Simulation summary

[PW91] ordered Na0.5Li0.5Br (P4/mmm, No. 123) (remark: doubtful: it includes the strain energy of another functional's geometry): mixing enthalpy with respect to Fm-3m NaBr and Fm-3m LiBr = 29.81 meV/atom